Q: What does PW6B95-D3(BJ)//ωB97X-D3(BJ) give for the gas-phase reaction Si(OCH3)3(CH2CH2CH3) + Si(NH2)4 → Si(NH2)(OCH3)2(CH2CH2CH3) + Si(NH2)3(OCH3) (second reactant: a molecular model of an amino group; surface modeled: silicon nitride) (remark: not checked against measurements)?
A: The enthalpy of reaction at 298 K is 1.7 kJ mol⁻¹.

Task: estimate the rev-vdW-DF2//r²SCAN+rVV10 result for the etch step *RuCl2 + *Cl → RuCl3(g) (the Ru is an adatom, and takes Cl from the terrace) on Ru(0001) with 1.0 Cl/nm² on the terrace (1.01 nm² cell) (remark: not checked against measurements; the open-shell product is less sure; the products lie above the transition state; the saddle covers only part of the step; the saddle may be that of another motion).
Answer: overall energy barrier, desorption included (largest energy rise from any state to any later state) 6.10 eV

Task: estimate the harmonic transition-state theory on optB88-vdW//rev-vdW-DF2 result for *CH3CHCH2 → *CH3CHCH + *H on NiSi2(111) (Si-terminated) (remark: the same calculation in rev-vdW-DF2 missed its lab check on barriers).
Answer: log10 of the forward rate coefficient in s⁻¹ at 200 °C -0.5, log10 of the forward rate coefficient in s⁻¹ at 300 °C 1.9, log10 of the forward rate coefficient in s⁻¹ at 400 °C 3.6, log10 k_b (s⁻¹ per site, unit coverages) at 300 °C 1.9 and log10 of the reactive sticking probability at 300 °C -6.8

Task: estimate the ωB97M-V//ωB97X-D3(BJ) result for gaseous TiCl3(OMe) (name: trichloro(methoxo)titanium).
Answer: Cl 3p character of the vertically ionized orbital 100 % and hole-orbital RMS radius (vertical ionisation) 2.3 Å

Task: estimate the ωB97M-V//ωB97X-D3(BJ) result for gaseous ZnCl2(PH3) (name: dichloro(phosphine)zinc) (remark: not checked against measurements; DFT may falsely share the charge between the ion's pieces).
Answer: ionization energy (adiabatic, cation in loosely held pieces) 9.56 eV

Task: estimate the transition-state theory on rev-vdW-DF2//r²SCAN+rVV10 result for the reaction Ru(EtCp)2 → C14H17Ru* + H* (by C-H scission; Ru(EtCp)2 = bis(ethylcyclopentadienyl)ruthenium) at a full inhibitor layer of ethanol (bound by EtOH → C2H5O* + ½ H2; 5.4 per nm²) on Co(0001) (clean surface) (1.47 nm² cell, gas at 10 Pa) (remark: not checked against measurements; an unconfirmed saddle; the inhibitors move aside, over an unknown barrier; with estimated vibrations).
Answer: Arrhenius activation energy for reaction from the adsorbed state (250 °C) 2.63 eV, lg(k/s⁻¹) for the reaction starting from the adsorbed state, 250 °C -12.2 and log10 γ (γ = reaction probability per collision) at 250 °C -26.2

Q: What does optB88-vdW on rev-vdW-DF2 geometries give for an ordered monolayer of the sulfonic acid C4H10O3S (R-SO3H → RSO3* + ½ H2, R = butyl) on adsorbate-free Cu(111) surface (remark: this kind of calculation missed its lab check)?
A: The most favourable monolayer density in terms of energy per molecule (of 3.64, 4.55 and 5.21) is 4.55 molecules/nm².

Q: What does r²SCAN+rVV10//rev-vdW-DF2 give for the reaction Ni(tmeda)Cl2* → Ni(tmeda)Cl* + Cl* on Al/Ni-terminated NiAl(110) (tmeda: tetramethylethylenediamine) (remark: this method puts whole depositions too far uphill; may be bound too weakly, as this method favours another spin)?
A: The reaction energy for separately adsorbed reactants and products is -0.70 eV.

Q: What does PBEsol + Boltzmann transport with a constant relaxation time give for khatyrkite (copper dialuminide) (r2SCAN structure) (remark: the same calculation in r2SCAN missed its lab check on Hall coefficients for a constant mean free path; a component's sign depends on the scattering that is assumed)?
A: The ordinary low-field Hall coefficient R_H for B ∥ a at 295 K (negative for electrons) is 0.642 ×10⁻¹⁰ m³/C, the initial slope dρ_H/dB of the ordinary Hall resistivity at 295 K for B ∥ c (negative if electron-like) is -0.169 ×10⁻¹⁰ m³/C and the ordinary R_H at 295 K (low-field limit, directional average, negative if electron-like) is 0.372 ×10⁻¹⁰ m³/C.

Q: What does DFT (r2SCAN) give for a Zn atom (bonded to 4 O at 1.88 to 2.27 Å) in a-InGaZnO (In:Ga:Zn = 1:3:2) (defect-free, quenched sample 2) (remark: such values missed their lab check; a learned potential made the glass)?
A: The QCC C_Q for Zn-67 is 49.6 MHz and the quadrupolar asymmetry is 0.38.

Q: What does a collision-limit estimate on ωB97M(2)//PBE0-D3(BJ) give for the gas-phase reaction SrI2 → SrI + I (remark: not checked against measurements)?
A: The log10 of the upper limit to the high-pressure-limit rate constant (s⁻¹) at 200 °C is -22.0, the log10 of the upper limit to the high-pressure-limit rate constant (s⁻¹) at 300 °C is -15.4 and the log10 of the upper limit to the high-pressure-limit rate constant (s⁻¹) at 400 °C is -10.7.

Q: What does HSE06 on r²SCAN geometries give for an O atom (bonded to 1 In, 1 Ga and 2 Zn; 3.64 Å from the defect) at an O vacancy holding one H (charge +1; as H on metal; the missing O was bonded to 1 In, 1 Ga and 2 Zn; nearest metals Ga at 2.0 Å, Zn at 2.2 Å, Zn at 2.4 Å, In at 3.0 Å and Ga at 3.1 Å) in non-crystalline InGaZnO4 (remark: such values missed their lab check; a learned potential made the glass)?
A: The ¹⁷O NMR quadrupolar coupling parameter C_Q is 3.19 MHz.